Simulation summary

[r2SCAN+rVV10] tetragonal Pd2FeMn (space group I-4m2): density of states within about 0.2 eV of the Fermi level = 0.481 states/eV per atom, mean Fermi velocity = 4.634 10⁵ m/s, spin polarisation near the Fermi level = 25.61 %, largest spin moment on one atom = 4.012 μB
[SevenNet-l3i5 (machine-learned potential)] monoclinic Au7LiO4 (space group C2/m): lowest optical phonon at the zone centre (negative if imaginary) = -109.1 cm⁻¹
[SevenNet-l3i5+D3(BJ) (machine-learned potential)] tetragonal NiCs2O2 (space group I4/mmm), -1.6% biaxial strain in the (001) plane: volume = 26 Å³ per atom
[GGA-PBE] orthorhombic WTaN2 (space group Pmm2), +1.5% biaxial strain in the (100) plane: longest distance from W to its first shell of neighbours = 2.230 Å, strain normal to the (100) plane = -0.797 %
[GGA-PBE] orthorhombic TaNBr (space group Cmmm), at 6 GPa: lattice constant a = 6.691 Å, lattice constant b = 9.531 Å, lattice constant c = 3.149 Å, density = 9.090 g/cm³, mean distance to the nearest neighbour = 2.221 Å, mean distance from the Ta site to its first shell of neighbours = 2.047 Å
[GGA-PBE] trigonal NbWS2Se2 (space group P3m1) (remark: doubtful: it includes the strain energy of another functional's geometry): formation energy = -0.8 eV per atom
[GGA-PBE] rhombohedral GaScN2 (space group R-3m) (remark: without LO-TO splitting): highest zone-center phonon frequency = 620 cm⁻¹
[PET-OMAD-S (machine-learned potential)] Hg2BiBr (space group P3m1): elastic constant C11 = 30.87 GPa, elastic constant C12 = 32.47 GPa, elastic constant C13 = 38.02 GPa, elastic constant C33 = 72.83 GPa, elastic constant C44 = 3.29 GPa